Computed values

VWMoCr [F-43m]
functional: r2SCAN
states at the Fermi level per eV per atom of its element (V 3d): 0.43
states at the Fermi level per eV per atom of its element (W 5d): 0.28
states at the Fermi level per eV per atom of its element (Mo 4d): 0.51
states at the Fermi level per eV per atom of its element (Cr 3d): 0.88

Cr2Rh9Zn [P4/mmm]
functional: r2SCAN
states at the Fermi level per eV per atom of its element (Cr 3d): 1.15
states at the Fermi level per eV per atom of its element (Rh 4d): 1.06
states at the Fermi level per eV per atom of its element (Zn 3d): 0.037

Ca2Ir3Zn [R-3m]
functional: r2SCAN
states at the Fermi level per eV per atom of its element (Ca 3d): 0.18
states at the Fermi level per eV per atom of its element (Ir 5d): 0.98
states at the Fermi level per eV per atom of its element (Zn 3d): 0.024

AuTiHf2C [P4/mmm, No. 123]
functional: r2SCAN
states at the Fermi level per eV per atom of its element (Hf 5d): 0.40
states at the Fermi level per eV per atom of its element (Ti 3d): 0.81
states at the Fermi level per eV per atom of its element (Au 5d): 0.12
states at the Fermi level per eV per atom of its element (C 2p): 0.052

SnPd2Ti2 [R-3m, No. 166]
functional: r2SCAN
states at the Fermi level per eV per atom of its element (Ti 3d): 0.75
states at the Fermi level per eV per atom of its element (Pd 4d): 0.23
states at the Fermi level per eV per atom of its element (Sn 5s): 0.010
states at the Fermi level per eV per atom of its element (Sn 5p): 0.16

Ca2Ag4InAl3 [P-4m2]
functional: r2SCAN
states at the Fermi level per eV per atom of its element (Ca 3d): 0.46
states at the Fermi level per eV per atom of its element (Ag 4d): 0.064
states at the Fermi level per eV per atom of its element (In 5s): 0.050
states at the Fermi level per eV per atom of its element (In 5p): 0.47
states at the Fermi level per eV per atom of its element (Al 3p): 0.63

PtRh7Cr4 [P-1, No. 2]
functional: r2SCAN
states at the Fermi level per eV per atom of its element (Cr 3d): 0.76
states at the Fermi level per eV per atom of its element (Rh 4d): 0.81
states at the Fermi level per eV per atom of its element (Pt 5d): 0.59

PrFeSi2 [Cmcm]
functional: r2SCAN
states at the Fermi level per eV per atom of its element (Pr 5d): 0.35
states at the Fermi level per eV per atom of its element (Fe 3d): 0.78
states at the Fermi level per eV per atom of its element (Si 3p): 0.12

IrLaAs2 [Cmcm, No. 63]
functional: r2SCAN
states at the Fermi level per eV per atom of its element (La 5d): 0.24
states at the Fermi level per eV per atom of its element (La 4f): 0.094
states at the Fermi level per eV per atom of its element (Ir 5d): 0.31
states at the Fermi level per eV per atom of its element (As 4s): 0.030
states at the Fermi level per eV per atom of its element (As 4p): 0.21

InSi23 [Pm-3n, No. 223]
functional: r2SCAN
states at the Fermi level per eV per atom of its element (In 5s): 0.045
states at the Fermi level per eV per atom of its element (In 5p): 0.89
states at the Fermi level per eV per atom of its element (Si 3p): 0.13

AlIr2Mg3Y3 [P-62m, No. 189]
functional: r2SCAN
states at the Fermi level per eV per atom of its element (Y 4d): 0.72
states at the Fermi level per eV per atom of its element (Ir 5d): 0.30
states at the Fermi level per eV per atom of its element (Al 3p): 0.73

BiPt2BaSb [P2_1/m, No. 11]
functional: r2SCAN+rVV10
states at the Fermi level per eV per atom of its element (Ba 5d): 0.47
states at the Fermi level per eV per atom of its element (Pt 5d): 0.38
states at the Fermi level per eV per atom of its element (Bi 6s): 0.042
states at the Fermi level per eV per atom of its element (Bi 6p): 0.64
states at the Fermi level per eV per atom of its element (Sb 5s): 0.084
states at the Fermi level per eV per atom of its element (Sb 5p): 0.41